formula  space group  system  method  result  lab value
LiSbWO6  Imma, No. 74  -  HSE06@PBE  calculated band gap 4.6 eV  -
BaScVO4  Cmcm, No. 63  -  PBE+U  largest spin moment on one atom 1.790 μB  -
Sr2TiNbO6  P4/mmm, No. 123  at 2 GPa  PBE  lattice constant a 3.988 Å; lattice constant c 7.965 Å; density 5.402 g/cm³; mean distance to the nearest neighbour 2.136 Å; shortest distance from Nb to its first shell of neighbours 1.994 Å; longest distance from Nb to its first shell of neighbours 2.006 Å  -
Fe3CoB4  Pm, No. 6  -  BLYP  net magnetic moment 0.4 μB/atom  -
α-tin  -  -  GFN1-xTB (tight binding)  shear modulus (Hill average) 17.04 GPa; Young's modulus (Hill average) 46.61 GPa; elastic constant C11 74.85 GPa; elastic constant C12 50.74 GPa; elastic constant C44 21.48 GPa; Poisson's ratio (Hill average) 0.368  C11 = 69 GPa (semiconducting form), C12 = 29.3 GPa (semiconducting form), C44 = 36.2 GPa (gray tin, 300 K); Sn (beta (white tin), I41/amd): Poisson's ratio = 0.33; Sn (tetragonal, I41/amd): shear modulus = 20.4 GPa (polycrystal); Sn (β, I41/amd): Young's modulus = 50 GPa (298 K)
ordered TiCl1.5I1.5  Pm, No. 6  +1.5% uniaxial strain along [010]  PBE+D3(BJ)  net magnetic moment 0.0 μB/atom  -
ordered WSe1.5Te0.5  -  2D slab  r2SCAN  calculated smallest direct gap 1.509 eV  -
Na2TaNbO6  P4/mmm, No. 123  -  PET-OMat-S (machine-learned potential)  volume 13 Å³/atom  -